| Compound | Symmetry | Theory | Remark | Energy of mixing from YAs and YBi in the Fm-3m structure [meV/atom] |
|---|---|---|---|---|
| Y2BiAs | No. 123 | LAK | doubtful: it includes the strain energy of another functional's geometry | 102.1 |